Formula & Symmetry & System & Theory & V/N [Å^3/atom] \\
\hline
Hf1 N2 Nb1 & Imma & at a pressure of 5 GPa & DFT (PBEsol) & 10.7 \\
Al3 As5 Ga3 P1 & P3m1 & - & DFT (PBE) & 23.2 \\